Q: What does r²SCAN+rVV10 give for orthorhombic TiMo$_{3}$Se$_{8}$ (space group Pmm2, #25)?
A: The cell length a is 3.336 Å, the b-axis length is 12.92 Å and the lattice parameter c is 5.817 Å.

Q: What does r2SCAN give for CuSnBiSe3 (space group P21/m)?
A: The cell length a is 8.470 Å, the b-axis length is 4.075 Å and the lattice parameter c is 9.321 Å.